Formula & Symmetry & Case & Theory & Result \\
\hline
Co2Rh4GaAl & R-3m & u: 6.7, double counting: fixed, kelvin: 600 & PBEsol+DMFT at 600 K with U = 6.7 eV and a fixed double counting & DMFT magnetic-ion character of the band-edge states (lesser of the two edge values, 0 if there is no gap or a broad band defines it) 0.0 % \\
KMo2Cl4F3 & #5 & - & r2SCAN meta-GGA & largest site-resolved magnetic moment 1.41 μ_B; μ0M 0.00 T \\